DFT results

orthorhombic antipolar HfO2 (space group No. 61, Pbca) containing carbon on 3.12% of its cation sites, stress-free, one quasi-random Hf31CO64 cell / HSE06 on r²SCAN+rVV10 geometries (remark: not checked against measurements) / theoretical band gap (counting any defect levels): 5.46 eV
InGaZnO4 (amorphous, low density, 4.75 g/cm³), In atom (neighbours O at 2.08, 2.09, 2.12 and 2.50 Å; H at 1.92 Å; nearest metal Ga at 3.21 Å; 1.92 Å from the defect) at an O vacancy holding one H (charge +1; as H on metal; the missing O was bonded to 3 In; nearest metals In at 2.2 Å, In at 2.2 Å, In at 3.0 Å, Zn at 3.2 Å and In at 3.7 Å) / r²SCAN ΔSCF (remark: not checked against measurements; a learned potential made the glass; without the cell's charged background, about 0.2 eV higher per unit of positive charge) / core-level In 3d binding-energy shift (relative to its element's mean in the defect-free film): 0.34 eV
α-quartz silica, sulfur–aluminum defect pair (S_O–Al_Si), charge +1 / DFT-r2SCAN / Bader charge of O (one atom 4.4 Å from the defect's centre): -1.62 e / Bader charge of Si (one atom 4.4 Å from the defect's centre): 3.22 e / Bader charge of O (one atom 5.8 Å from the defect's centre): -1.61 e
amorphous In-Ga-Zn oxide (In:Ga:Zn = 5:1:3), O atom (neighbours Zn at 1.98 Å (which has 6 O), In at 2.07 Å (6 O), In at 2.11 Å (6 O)), defect-free, quenched sample 1, 1 eV broadening, energy scale calibrated to ZnO's measured peak / r²SCAN with half a core hole (remark: such values missed their lab check; a learned potential made the glass) / peak energy of the O K-edge absorption (5th of 5 peaks): 541.3 eV
otherwise H-passivated Si(110) surface, reaction GeH4(g) → GeH3* + H* (dissociative adsorption; GeH3 goes to the Si atom and H to the Ge atom) at two bonded surface atoms (bare Si and bare Ge), 1.25 nm² cell / HSE06-D3(BJ)//r²SCAN+rVV10 (remark: not checked against measurements; one fragment hasn't reached its own site; other bonds change too) / reaction energy (from the separated reactants to the product): -0.88 eV
gas-phase dissociative ionization e⁻ + BCl(NEt2) → B(NEt2) + Cl⁺ + 2 e⁻ / CCSD(T)//ωB97X-D3(BJ) (remark: not checked against measurements) / thermochemical threshold energy at 0 K: 16.55 eV
AlH2(N(CH3)3)* → AlH2* + N(CH3)3* on the Rh(111) surface / rev-vdW-DF2 (remark: this method missed its lab check) / activation barrier from the adsorbed reactant: 1.17 eV
V_O in amorphous In-Zn-O (In:Zn = 1:3 at. ratio), 153-atom sample no. 1 / DD-PBE0 + transition-state theory with r²SCAN prefactors (remark: a learned potential made the glass; not checked against measurements) / activation energy of the defect's diffusivity (charge +2, 100 to 400 °C): 0.85 eV / log10 of the diffusivity's Arrhenius prefactor in cm²/s (charge +2, 100 to 400 °C): -1.7